DFT results

Q: What does optB88-vdW//rev-vdW-DF2 give for the dissociative step O2* → 2 O* on the Ru(10-15) slab precovered to 2.4 Me-amd nm⁻² (1.69 nm² cell, Me-amd: N,N'-dimethylacetamidinate) (remark: the same calculation in rev-vdW-DF2 missed its lab check on clean surfaces' barriers)?
A: The reverse activation barrier from the separately adsorbed products is 3.55 eV.